- V_Ga near the HfO<sub>2</sub>/(0001)-oriented GaN interface, 1.6 Å inside GaN from its N-polar (000-1) interface with HfO<sub>2</sub> (interface 2), bonded to 4 N: hybrid DFT (HSE06) (remark: one site in one model; includes a wider rearrangement of the stack; not converged with the cell's size; this method missed its lab check; includes rebonding) ΔQ (-1/-3) 34.5 amu^½ Å
- wurtzite gallium nitride, H–Si complex (H<sub>i</sub>–Si<sub>Ga</sub>), spin-polarized, total moment 1 μB at charge state +1 and 0 μB at charge state 0: DFT (r2SCAN) (remark: one charge is never the lowest (negative U); the pair isn't bound at some charges) ΔQ (+1/0) 1.84 amu^½ Å, maximum atomic displacement between charge states +1 and 0 0.24 angstrom
- corundum (aluminum oxide), interstitial N atom (N<sub>i</sub>), total magnetic moment 1 μB for q = 0 and 0 μB for q = -1, metastable configuration at q = -1: DD-r2SCAN ΔQ (0/-1) 1.62 amu^½ Å, maximum atomic displacement between charge states 0 and -1 0.22 angstrom
- c-boron nitride, C replacing B (CB), spin-polarized, total moment 0 μB at charge state +1 and 1 μB at charge state 0: DFT (r2SCAN) (remark: one charge is never the lowest (negative U)) ΔQ (+1/0) 1.62 amu^½ Å, maximum atomic displacement between charge states +1 and 0 0.30 angstrom
- H interstitial near the amorphous HfO<sub>2</sub>/monolayer MoS<sub>2</sub> interface, inside the amorphous HfO<sub>2</sub> film, 4.3 Å off interface 1, +1 state bonded to 1 hafnium and 1 oxygen, -1 state bonded to 2 hafnium: HSE06+D3(BJ) (remark: one site in one model; one charge is only metastable; this method missed its lab check; includes rebonding) ΔQ (+1/0) 5.0 amu^½ Å
- zinc-blende ZnSe (F-43m, cubic), Se-site vacancy (VSe), spin-polarized, total moment 1 μB at charge state +1 and 0 μB at charge state 0: DFT (r2SCAN) (remark: one charge is never the lowest (negative U)) ΔQ (+1/0) 13.06 amu^½ Å, maximum atomic displacement between charge states +1 and 0 0.96 angstrom
- H_i near the Al<sub>2</sub>O<sub>3</sub>/Al<sub>0.25</sub>Ga<sub>0.75</sub>N(0001) interface, 5.0 Å into the Al0.25Ga0.75N from interface 2, the N face, (000-1), of Al0.25Ga0.75N against Al2O3, bonded to 1 N at charge +1, bonded to 1 Al + 2 Ga at charge -1: hybrid DFT (HSE06) (remark: one site in one model; this method missed its lab check; includes rebonding) ΔQ (+1/-1) 7.8 amu^½ Å
- HfZrO<sub>4</sub> (HZO) (Pc, monoclinic), Fe replacing Hf (FeHf), spin-polarized, total moment 6 μB at charge state 0 and 5 μB at charge state -1: DFT (r2SCAN) (remark: the same atoms are lower as another defect; the spin is unsure) ΔQ (0/-1) 2.36 amu^½ Å, maximum atomic displacement between charge states 0 and -1 0.18 angstrom
- 4H-silicon carbide, O–vacancy complex (O<sub>i</sub>–V<sub>Si</sub>), cubic-like Si lattice site (k), N↑ − N↓ = 1 at charge -1 and 0 at charge -2 (moments in μB), local-minimum but not lowest-energy structure at charge -1: hybrid DFT (HSE06) (remark: the same atoms are lower as another defect) ΔQ (-1/-2) 0.78 amu^½ Å, maximum atomic displacement between charge states -1 and -2 0.07 angstrom
- α-germanium, C–C complex (CGe–CGe), spin-polarized, total moment 0 μB at charge state 0 and 1 μB at charge state -1: DD-r2SCAN (remark: the pair isn't bound at some charges) ΔQ (0/-1) 9.03 amu^½ Å, maximum atomic displacement between charge states 0 and -1 0.98 angstrom
- an O vacancy near the interface of Al2O3 on As-terminated GaAs(001), 5.9 Å into the amorphous Al2O3 from interface 1, the upper As-terminated (001) face of GaAs against Al2O3, at a site bonded to 3 Al: hybrid DFT (HSE06) (remark: one site in one model; one charge is only metastable; includes a wider rearrangement of the stack; not converged with the cell's size; a lower structure may be missing; this method missed its lab check; includes rebonding) ΔQ (+2/0) 21.8 amu^½ Å
- interstitial H near the HfO<sub>2</sub>/In-terminated InAs(001) interface, 1.8 Å into the InAs from interface 1, the upper cation-terminated (001) face of InAs against HfO2, bonded to 1 O at charge +1, bonded to 1 In at charge -1: hybrid DFT (HSE06) (remark: one site in one model; one charge is only metastable; this method missed its lab check; includes rebonding) ΔQ (0/-1) 8.2 amu^½ Å